DFT results

formula & symmetry & functional & result \\
\hline
LiCaCl3 & R3c & MACE-MPA-0 (machine-learned potential) & polycrystalline shear modulus in the Voigt-Reuss-Hill approximation 10.57 GPa; Young's modulus (Voigt–Reuss–Hill average) 24.72 GPa; stiffness matrix element C11 33.49 GPa; stiffness matrix element C12 9.06 GPa; stiffness matrix element C13 3.03 GPa; stiffness matrix element C33 20.30 GPa \\
Ca2Pt2Cd & Immm & LDA & D(E) averaged from about 0.4 eV below to about 0.4 eV above EF 0.396 states/eV per atom \\
KAu2P & I-42d & GGA-PBEsol & conduction-band effective mass 0.11 m₀ \\
Nb2Te2Se & C2/m & WC & D(E) averaged from about 0.4 eV below to about 0.4 eV above EF 0.428 states/eV per atom \\